Calculated properties

compound; symmetry; method; enthalpy of formation [eV per atom]
Ce3Tb5N8; R-3m; r2SCAN; -1.84
KCrP4O12; C2/m, monoclinic; r²SCAN+U; -2.47